{"formula": "amorphous In-Ga-Zn oxide (In:Ga:Zn = 2:3:1)", "case": "O atom (bonded to 3 In and 1 Zn; 3.14 Å from the defect) at an O vacancy (charge +2; the missing O was bonded to 1 In and 2 Ga; nearest metals Ga at 2.4 Å, In at 2.5 Å, Ga at 3.4 Å, In at 3.4 Å and Ga at 3.4 Å)", "xc": "r²SCAN", "remark": "such values missed their lab check; a learned potential made the glass; includes a lasting rearrangement of the glass", "C_Q(¹⁷O) [MHz]": -3.05, "quadrupolar asymmetry": 0.83}
{"formula": "amorphous In-Ga-Zn oxide (In:Ga:Zn = 1:4:1)", "case": "O atom (bonded to 3 Ga; 2.94 Å from the defect) at an O vacancy holding two H (charge 0; as two H on metals; the missing O was bonded to 2 Ga and 1 Zn; nearest metals Ga at 1.8 Å, Ga at 2.4 Å, Zn at 2.6 Å, Ga at 3.0 Å and Ga at 3.6 Å)", "xc": "r²SCAN", "remark": "such values missed their lab check; a learned potential made the glass; includes a lasting rearrangement of the glass", "C_Q(¹⁷O) [MHz]": 4.82, "quadrupolar asymmetry": 0.48}
{"formula": "amorphous indium gallium oxide with an atomic In:Ga ratio of 1:2", "case": "O atom (bonded to 1 In and 2 Ga; 2.38 Å from the defect) at an O vacancy (charge +2; the missing O was bonded to 3 Ga; nearest metals Ga at 1.9 Å, Ga at 2.1 Å, Ga at 2.4 Å, Ga at 3.1 Å and In at 3.3 Å)", "xc": "LAK on r²SCAN geometries", "remark": "such values missed their lab check; a learned potential made the glass", "C_Q(¹⁷O) [MHz]": 3.79}
{"formula": "a-InGaZnO₄ model prepared by cooling at 3 K/ps", "case": "O atom (neighbours Ga at 1.86 Å (which has 4 O), Ga at 1.89 Å (4 O), In at 2.17 Å (4 O); 2.4 Å from the defect) at an O vacancy (charge 0; the missing O was bonded to 2 In and 1 Ga; nearest metals In at 1.4 Å, In at 2.3 Å, Ga at 2.4 Å, In at 3.1 Å and Zn at 3.2 Å)", "xc": "HSE06 on r²SCAN geometries", "remark": "such values missed their lab check; a learned potential made the glass", "C_Q(¹⁷O) [MHz]": 4.55, "quadrupolar asymmetry": 0.45}
{"formula": "amorphous gallium zinc oxide with an atomic Ga:Zn ratio of 5:1", "case": "O atom (bonded to 2 Ga and 1 Zn; 2.98 Å from the defect) at interstitial H (charge -1; as a hydroxyl; nearest metals Ga at 2.3 Å, Ga at 2.3 Å, Zn at 3.0 Å, Ga at 3.0 Å and Ga at 3.1 Å)", "xc": "LAK on r²SCAN geometries", "remark": "such values missed their lab check; a learned potential made the glass; the structure isn't a minimum in HSE06; metals trap two of the electrons", "C_Q(¹⁷O) [MHz]": 5.60}
{"formula": "amorphous gallium zinc oxide with an atomic Ga:Zn ratio of 1:2", "case": "O atom (bonded to 2 Ga and 1 Zn; 3.51 Å from the defect) at an O vacancy (charge 0; the missing O was bonded to 1 Ga and 3 Zn; nearest metals Zn at 1.5 Å, Ga at 1.7 Å, Zn at 2.2 Å, Zn at 2.2 Å and Zn at 3.3 Å)", "xc": "r²SCAN", "remark": "such values missed their lab check; a learned potential made the glass", "C_Q(¹⁷O) [MHz]": 5.54, "quadrupolar asymmetry": 0.14}
{"formula": "amorphous gallium zinc oxide with an atomic Ga:Zn ratio of 1:1", "case": "O atom (bonded to 4 Zn; 3.13 Å from the defect) at an O vacancy holding two H (charge 0; as two H on metals; the missing O was bonded to 2 Ga and 1 Zn; nearest metals Ga at 1.8 Å, Zn at 2.0 Å, Zn at 3.0 Å, Zn at 3.1 Å and Ga at 3.2 Å)", "xc": "LAK on r²SCAN geometries", "remark": "such values missed their lab check; a learned potential made the glass; includes a lasting rearrangement of the glass", "C_Q(¹⁷O) [MHz]": -2.38}
{"formula": "amorphous In-Ga-Zn-O (In:Ga:Zn = 3:1:1)", "case": "O atom (bonded to 2 In, 1 Ga and 1 Zn; 3.06 Å from the defect) at interstitial H (charge -1; as a hydroxyl; nearest metals Zn at 2.3 Å, In at 2.5 Å, Zn at 2.5 Å, In at 2.7 Å and In at 3.0 Å)", "xc": "LAK on r²SCAN geometries", "remark": "such values missed their lab check; a learned potential made the glass; metals trap two of the electrons, and in HSE06 such forms are almost never as stable as charge +1", "C_Q(¹⁷O) [MHz]": 2.46}
{"formula": "amorphous indium zinc oxide with an atomic In:Zn ratio of 1:2", "case": "O atom (bonded to 1 In and 3 Zn; 3.08 Å from the defect) at an O vacancy with one H 3.9 Å away (charge -1; as H on metal; the missing O was bonded to 1 In and 3 Zn; the metals nearest to the vacant site are In at 1.7 Å, Zn at 1.8 Å, In at 2.4 Å, In at 2.5 Å and Zn at 3.2 Å)", "xc": "LAK on r²SCAN geometries", "remark": "such values missed their lab check; a learned potential made the glass; it may ionize in a larger cell; metals trap two of the electrons, and in HSE06 such forms are almost never as stable as charge +1; includes a lasting rearrangement of the glass", "C_Q(¹⁷O) [MHz]": 2.19}
{"formula": "amorphous indium zinc oxide with an atomic In:Zn ratio of 2:1", "case": "O atom (bonded to 2 In and 2 Zn; 3.02 Å from the defect) at interstitial H (charge +1; as a hydroxyl; nearest metals Zn at 2.4 Å, Zn at 2.5 Å, In at 2.6 Å, Zn at 2.6 Å and Zn at 3.0 Å)", "xc": "r²SCAN", "remark": "such values missed their lab check; a learned potential made the glass", "C_Q(¹⁷O) [MHz]": -2.02, "quadrupolar asymmetry": 0.49}
{"formula": "amorphous indium gallium oxide with an atomic In:Ga ratio of 1:1", "case": "O atom (bonded to 3 In and 1 Ga at 1.87 to 2.35 Å), pristine structure from quench run 5", "xc": "LAK on r²SCAN geometries", "remark": "such values missed their lab check; a learned potential made the glass", "C_Q(¹⁷O) [MHz]": -2.02}
{"formula": "amorphous In-Ga-Zn-O (In:Ga:Zn = 2:1:2)", "case": "O atom (bonded to 1 In, 1 Ga and 2 Zn; 2.95 Å from the defect) at an O vacancy holding one H (charge -1; as H on metal; the missing O was bonded to 2 In and 1 Ga; nearest metals Ga at 1.6 Å, In at 1.6 Å, In at 2.8 Å, Ga at 3.2 Å and Zn at 3.5 Å)", "xc": "r²SCAN", "remark": "such values missed their lab check; a learned potential made the glass; it may ionize in a larger cell; metals trap two of the electrons, and in HSE06 such forms are almost never as stable as charge +1", "C_Q(¹⁷O) [MHz]": 3.57, "quadrupolar asymmetry": 0.24}